DFT results

With r2SCAN ΔSCF on r2SCAN+rVV10 geometries, we obtain for a B atom (in B2H6; bonded to 4 H) of reacted B2H6 (rearranged) on MgO(100) (clean surface) (coverage 0.71 per nm²) (remark: not checked against measurements; other products may be lower) a B 1s binding energy shift relative to B bonded to 4 H and B in gas-phase B2H6 of -3.72 eV, a B 1s BE shift due to initial-state effects (ref. B bound to 4 H and B in B2H6 vapour) of -2.00 eV and a final-state contribution to the B 1s core-level shift relative to B bonded to 4 H and B in gas-phase B2H6 of -1.72 eV.
Calculations on the Y_Hf-Li_i associate in monoclinic hafnium(IV) oxide in P21/c (charge -1, spin 1/2, about C1 symmetry, nucleus: Hf with 7 O at 2.04 to 2.26 Å, 3.64 Å from the atom with the most spin) with HSE (remark: hardly checked against measurements for such a metal; this charge is never the stable one; the orbital term is left out, and may be large; the isotropic part lacks core polarization) yield an A_iso(¹⁷⁷Hf) of 12.7 MHz and a ¹⁷⁷Hf anisotropic hyperfine parameter b (A∥ = a + 2b) of -0.38 MHz.
With DFT-LDA, we obtain for Si/Sn-codoped HfO2 in the antipolar Pbca phase, 6.25 cation% Si and 6.25 cation% Sn (stress-free, one quasi-random Hf28Si2Sn2O64 cell) (remark: not checked against measurements; the polar phase is strongly distorted) a relative energy with respect to the ferroelectric Pca2_1 phase of 10.4 meV per formula unit.
With PBEsol on HSE06 geometries, we obtain for the Al_Hf-W_Hf associate in ordered Hf0.5Zr0.5O2 in Pc (polar orthorhombic phase, Hf and Zr in alternate (001) planes, charge -2, spin 3/2, about C1 symmetry, nucleus: Zr with 7 O at 2.04 to 2.24 Å, 3.39 Å from the atom with the most spin) (remark: hardly checked against measurements for such a metal; the isotropic part is numerically unsure by about 3 MHz; the isotropic part lacks core polarization) an isotropic hyperfine parameter a for zirconium-91 of -7.60 MHz.
With LC-ωPBE-D3(BJ)/SMD//B3LYP-D4 with no outer waters, we obtain for the aqueous conversion of [VO(C2H3O2)(H2O)4]⁺ (distorted octahedral, doublet, ligand bound by 1 carboxyl O) to [VO(C2H3O2)(H2O)3]⁺ (square pyramidal, doublet, ligand bound by 1 carboxyl O) (balanced by liquid water; ligand, in any protonation state: acetate) (remark: not checked against measurements) a ΔG° at 25 °C of 3.9 kJ/mol.
Calculations on the reaction O-Y(C5H5)2* + H2O → O-Y(C5H5)(OH)* + CpH (co-reactant's ligand exchange; following O-H* + YCp3 → O-Y(C5H5)2* + CpH; the grafted Y is bonded to one O and one OH of the surface) on hydroxylated α-cristobalite SiO2(101) (single silanols, 4.9 OH/nm²) (1.63 nm² cell) with r2SCAN+rVV10 yield a Y-C distance at the transition state (a bond that the reaction breaks, longest of 5) of 2.93 Å and a lower limit of the transition-state imaginary vibrational frequency of 557 cm^-1.
Calculations on a surface Ga atom (bonded to 3 O, and to F of the adsorbate; 0.1 Å below the adsorbate-free surface's top heavy atom; one of 2 alike) beside reacted WF6 (split into F5W (on Ga and O) and F (on Ga)) on β-Ga2O3 (010) surface without adsorbates (coverage 0.73 per nm²) with HSE06 ΔSCF on r2SCAN+rVV10 geometries (remark: its lab check passed, but had no case like this; the surface is metastable, as it has a lower form; its calibration, in a metal, may not carry over; other products may be lower) yield a Ga 2p3/2 binding energy (referenced to the vacuum level of the adsorbate-free surface, calibrated to one measured line) of 1123.31 eV.
With r2SCAN ΔSCF on r2SCAN+rVV10 geometries, we obtain for a C atom (bonded to 3 F and C; C-F 1.33 to 1.36 Å, C-C 1.53 Å) of intact adsorbed hexafluoroacetylacetone (enol) on GaAs(110) (clean surface) (coverage 0.74 per nm²) (remark: not checked against measurements; less sure, as electrons probably drifted into a level that the hole pulls down) a C 1s CLS (reference: C in gas-phase Hhfac, bonded to 3 F and C, heavy-neighbour distances 1.34, 1.34, 1.34, 1.52 Å) of -2.34 eV and a final-state (screening) part of the C 1s shift (relative to C bonded to 3 F and C in gaseous Hhfac, 1.34, 1.34, 1.34 and 1.52 Å from its heavy neighbours) of -1.84 eV.
With HSE06 (relaxed in HSE06) + transition-state theory with r2SCAN prefactors, we obtain for interstitial H in non-crystalline In-Sn oxide of metal ratio In:Sn = 9:1 (153-atom sample no. 2) (remark: a learned potential made the glass; the activation energy is too high, to judge by measurements on In-Ga-Zn oxides) a log D (base 10, D in cm²/s) for the +1 charge state at 100 °C of -15.9, a log D (base 10, D in cm²/s) for the +1 charge state at 200 °C of -12.8, a log D (base 10, D in cm²/s) for the +1 charge state at 300 °C of -10.9 and a log D (base 10, D in cm²/s) for the +1 charge state at 400 °C of -9.5.
With HISS, we obtain for a near-interface V_S–F complex for h-BN on single-layer MoS2 (1.5 Å into the monolayer MoS2 from interface 1) (remark: one site in one model; shallow levels aren't counted; includes a wider rearrangement of the stack) an energetically favored charge state with EF at the top of the valence band of monolayer MoS2 of 1 e and a lowest-energy charge state when the Fermi level is at the conduction band edge of the MoS2 monolayer of 0.00 e.
With r²SCAN, we obtain for tin replacing carbon at the Shockley partial of 30° character in carbon (C) in Fd-3m (Burgers vector 1/6⟨112⟩, line along ⟨110⟩, glide plane (111), core structure: glide set, with its core atoms paired along the line, one defect per 10.1 Å of line) (remark: this method missed its lab check in Si) a binding energy to the dislocation (positive = attractive) at a Fermi level 0.07 eV above the VBM of 3.38 eV and a binding energy to the dislocation (positive = attractive) at a Fermi level 4.16 eV above the VBM of 4.60 eV.
Calculations on MoO2(acac)2 adsorbed on Mo(111) (acac: acetylacetonate) with detailed balance with unit sticking on r2SCAN+rVV10//rev-vdW-DF2 (remark: the same calculation in rev-vdW-DF2 missed its lab check on binding energies; some starts fell apart, so it may be short-lived) yield a base-10 logarithm of the desorption rate constant in s⁻¹ at 200 °C of -61.8, a base-10 logarithm of the desorption rate constant in s⁻¹ at 300 °C of -47.0 and a base-10 logarithm of the desorption rate constant in s⁻¹ at 400 °C of -36.7.